first transition state for Zr-O bond cleavage by HF with H₃O⁺ in the ZrO₂ cluster model Zr(OH)₃-OZr(OH)₃ in water, 3 further explicit waters, etchant at 1 mol/L, its parts already together, a path on which the metal first binds the new group; at this point: Zr-F forms / ωB97M-V/SMD//B3LYP-D4 / Wiberg bond index of the Zr–O bond to the leaving group 0.52 / IAO charge on the central Zr atom 1.82 e / IAO charge q(O) of the leaving atom -0.81 e / Wiberg bond index of the forming Zr–F bond 0.06
fifth transition state in the aqueous cleavage of the Zr-O bond of Zr(OH)3-OZr(OH)3 (a cluster model of ZrO2) by HO2⁻ (keeping its O-O bond), 3 further explicit waters, etchant at 1 mol/L, a path on which the metal first binds the new group; at this point: Zr-O breaks / ωB97M-V/SMD//B3LYP-D4 / Wiberg bond index of the Zr–O bond to the leaving group 0.06 / IAO charge on the central Zr atom 1.74 e / IAO charge q(O) of the leaving atom -0.87 e
third saddle point along the reaction coordinate for Zr–O cleavage by HF₂⁻ in water (ZrO₂ modeled as a ZrF₃-OZr(OH)₃ cluster), 3 further explicit waters, etchant at 1 mol/L, a path on which the metal first binds the new group; at this point: 2 H transfers / ωB97M-V/SMD//B3LYP-D4 / Wiberg bond index of the Zr–O bond to the leaving group 0.66 / IAO charge on the central Zr atom 1.83 e / IAO charge q(O) of the leaving atom -0.89 e
TS2 (Zr–O bond cleavage, ZrO₂ model cluster ZrF₃-OZr(OH)₃, aqueous F⁻ etchant), 3 further explicit waters, etchant at 1 mol/L, a path on which the metal first binds the new group; at this point: Zr-O breaks / ωB97M-V/SMD//B3LYP-D4 / Wiberg bond index of the Zr–O bond to the leaving group 0.06 / IAO charge on the central Zr atom 1.94 e / IAO charge q(O) of the leaving atom -0.89 e
first intermediate of Zr–O bond scission in ZrF₃-OZr(OH)₃ (ZrO₂ cluster model) by aqueous HF₂⁻, 3 further explicit waters, etchant at 1 mol/L, a path on which the metal first binds the new group; at this point: with the bond whole and a new group other than water on the metal / ωB97M-V/SMD//B3LYP-D4 / Wiberg bond index of the Zr–O bond to the leaving group 0.76 / IAO charge on the central Zr atom 1.83 e / IAO charge q(O) of the leaving atom -0.83 e
second transition state for Zr–O bond cleavage in Zr(OH)₃-OZr(OH)₃ (ZrO₂ cluster model) by H₃PO₄ in aqueous solution, 3 further explicit waters, etchant at 1 mol/L, a path on which the metal first binds the new group; at this point: Zr-O forms / ωB97M-V/SMD//B3LYP-D4 / Wiberg bond index of the Zr–O bond to the leaving group 0.84 / IAO charge on the central Zr atom 1.75 e / IAO charge q(O) of the leaving atom -0.81 e / Wiberg bond index of the forming Zr–O bond 0.12
third transition state in the aqueous cleavage of the Zr-O bond of ZrF3-OZr(OH)3 (a cluster model of ZrO2) by HF with H3O⁺, 3 further explicit waters, etchant at 1 mol/L, its parts already together, a path on which the metal first binds the new group; at this point: Zr-O breaks / ωB97M-V/SMD//B3LYP-D4 / Wiberg bond index of the Zr–O bond to the leaving group 0.06 / IAO charge on the central Zr atom 1.95 e / IAO charge q(O) of the leaving atom -0.69 e
fourth transition state in the aqueous cleavage of the Zr-O bond of ZrF3-OZr(OH)3 (a cluster model of ZrO2) by HF2⁻, 3 further explicit waters, etchant at 1 mol/L, a path on which the metal first binds the new group; at this point: Zr-O breaks / ωB97M-V/SMD//B3LYP-D4 / Wiberg bond index of the Zr–O bond to the leaving group 0.10 / IAO charge on the central Zr atom 1.90 e / IAO charge q(O) of the leaving atom -0.86 e
first intermediate in the aqueous cleavage of the Zr-O bond of Zr(OH)2F-OZr(OH)3 (a cluster model of ZrO2) by H2O2 (keeping its O-O bond), 3 further explicit waters, etchant at 1 mol/L, a path on which the metal first binds the new group; at this point: with the bond whole and a new group other than water on the metal / ωB97M-V/SMD//B3LYP-D4 / Wiberg bond index of the Zr–O bond to the leaving group 0.53 / IAO charge on the central Zr atom 1.79 e / IAO charge q(O) of the leaving atom -0.83 e
third transition state in the aqueous cleavage of the Zr-O bond of Zr(OH)3-OSi(OH)3 (a cluster model of a silicate of Zr) by HF with H3O⁺, 3 further explicit waters, etchant at 1 mol/L, its parts already together, a path on which the metal first binds the new group; at this point: Zr-O breaks / ωB97M-V/SMD//B3LYP-D4 / Wiberg bond index of the Zr–O bond to the leaving group 0.04 / IAO charge on the central Zr atom 1.90 e / IAO charge q(O) of the leaving atom -0.89 e
first transition state in the aqueous cleavage of the Zr-O bond of Zr(OH)3-OSi(OH)3 (a cluster model of a silicate of Zr) by HF with H3O⁺, 3 further explicit waters, etchant at 1 mol/L, its parts already together, a path on which the metal first binds the new group; at this point: Zr-F forms / ωB97M-V/SMD//B3LYP-D4 / Wiberg bond index of the Zr–O bond to the leaving group 0.84 / IAO charge on the central Zr atom 1.81 e / IAO charge q(O) of the leaving atom -0.92 e / Wiberg bond index of the forming Zr–F bond 0.09
second intermediate in the aqueous cleavage of the Zr-O bond of Zr(OH)3-OSi(OH)3 (a cluster model of a silicate of Zr) by H2O2 (keeping its O-O bond), 3 further explicit waters, etchant at 1 mol/L, a path on which the metal first binds the new group; at this point: with the bond whole and a new group other than water on the metal / ωB97M-V/SMD//B3LYP-D4 / Wiberg bond index of the Zr–O bond to the leaving group 0.54 / IAO charge on the central Zr atom 1.70 e / IAO charge q(O) of the leaving atom -1.00 e